DFT results

Ag5Se (P-62m), (10-10) surface, 13.1 Å film by DFT (PBEsol) → mean nearest-neighbor separation 2.732 Å, slab thickness between the outermost nuclei 12.39 Å, closest atom–atom distance 2.598 Å
La2Pd3Zn6 (P31m), neutral La vacancy, 33-atom cell, from the pure elements by r²SCAN+SOC (remark: doubtful: it includes the strain energy of another functional's geometry) → energy of formation 3.6 eV
Ta2MoVS8 (#25), neutral S_Ta (site 1 of 2), supercell size: 24 atoms by HSE06+D3(BJ) → density of states N(E) averaged over approximately E_F ± 0.4 eV 0.153 states/eV per atom, spin polarization around the Fermi energy -5.10 %, total magnetization of the cell 4.659 μB, maximum site-projected spin moment 1.494 μB
stannite Cu2CdSiTe4, Se_Cu, 1 out of 8 by r2SCAN meta-GGA → lattice parameter a 6.181 Å, lattice parameter c 11.94 Å, average distance from the dopant site to its 4 nearest neighbors 2.972 Å, lattice volume change on a per-atom basis 1.764 %
La4AgAl(110) surface (#123), slab thickness = 8.2 Å by HSE06 hybrid DFT (remark: doubtful: it includes the strain energy of another functional's geometry) → γ_surf 0.7 J m⁻²
Zr5Al2Sb (#69), neutral V_Al, 32 atoms per supercell, pure elements as reference by LAK (remark: doubtful: it includes the strain energy of another functional's geometry) → energy of formation 2.4 eV
Mg3Sn5O8 (#35), 2D slab, 2-layer by DFT-LDA (remark: doubtful) → electron affinity χ 3.4 eV
Ir4Pt4Cu5Ni (#1) by HSE06 hybrid DFT → calculated energy band gap 0.0 eV
alpha-cristobalite GeO2 (P41212), Ir substituting for Ge, 1 in 8 by HSE12 → calculated largest eigenvalue gap in the neighborhood of the Fermi level 3.238 eV, calculated highest occupied to lowest unoccupied eigenvalue gap 3.238 eV, total magnetization of the cell 3 μB, maximum site-projected spin moment 1.956 μB; vs experiment: undoped GeO2 (rutile, P42/mnm): optical gap = 5.35 eV (direct-allowed transition)
ZrMoSi(001) surface (#62), slab thickness = 4.1 Å by optB88-vdW → density of states N(E) averaged over approximately E_F ± 0.2 eV 1.029 states/eV per atom
PbCl3 (#225) by HSE06 hybrid DFT → mass density 3.354 g/cm³, mean nearest-neighbor separation 2.576 Å, lattice parameter a 10.75 Å, mean nearest-neighbour (NN) separation for chlorine 2.539 Å
Y2Zn6Ge3 (#157), neutral Ge_i, supercell size: 33 atoms by DFT (PBEsol) → density of states N(E) averaged over approximately E_F ± 0.4 eV 0.232 states/eV per atom
InSnSb (#186) by SOGGA (remark: doubtful: it includes the strain energy of another functional's geometry) → formation energy from the elements 0.0 eV/atom
HfTeSe4 (P2/m), sheet, 1 layer by rVV10 → formation energy from the elements -0.5 eV/atom
WMo3S3Te5 (Pm), P substituting for S (site 1 of 3), 16.7% P by HSE06 hybrid DFT → calculated largest eigenvalue gap in the neighborhood of the Fermi level 0.488 eV, calculated highest occupied to lowest unoccupied eigenvalue gap 0.000 eV
Fe3CoRh4As8 (#8) by optPBE-vdW → density of states N(E) averaged over approximately E_F ± 0.4 eV 0.461 states/eV per atom
AgCu8In3 (#8), neutral V_Cu (site 2 of 4), supercell size: 36 atoms by MS0 → density of states N(E) averaged over approximately E_F ± 0.4 eV 0.375 states/eV per atom
Hf6PtP2(10-10) surface (#189), slab thickness = 19.0 Å by MS-B86bl → density of states N(E) averaged over approximately E_F ± 0.2 eV 0.753 states/eV per atom
Zr2N2Te (#194) by DFT (PBEsol) → formation energy from the elements -1.5 eV/atom
TiNb5W2Co4 (#139) by SevenNet-0 (machine-learned potential) → formation energy from the elements -0.1 eV/atom
Co4Pd3(100) surface (#71), slab thickness = 5.2 Å by MEAM (force field) → γ_surf 2.0 J m⁻²
Ta5Fe(101) surface (#123), slab thickness = 9.1 Å by HSE06 hybrid DFT → net spin moment 0.2 μ_B/atom
BaVO3Cl (#62), F_O (2-fold site), 1 out of 24 by HSE06 hybrid DFT → lattice parameter a 10.56 Å, unit-cell edge length b 5.259 Å, lattice parameter c 7.445 Å, mean distance between the dopant and the closest atom 1.761 Å, lattice volume change on a per-atom basis 0.179 %
X2-Sc2SiO5 (#15), neutral He_i, 32 atoms per supercell, pure elements as reference by r2SCAN meta-GGA → energy of formation 0.7 eV